Simulation summary

Q: What does ωB97M-V/SMD//B3LYP-D4 give for the second transition state in the aqueous cleavage of the Al-N bond of AlF2(H2O)-NHAl(OH)2(H2O) (a cluster model of AlN) by H2O2 (keeping its O-O bond) (3 further explicit waters, etchant at 1 mol/L, a path on which the metal first binds the new group; at this point: Al-N breaks and H transfer)?
A: The Al-N Wiberg bond order (bond to the leaving group) is 0.05, the intrinsic atomic orbital partial charge on the central aluminum atom is 1.54 e and the q$_{IAO}$(leaving N) is -1.10 e.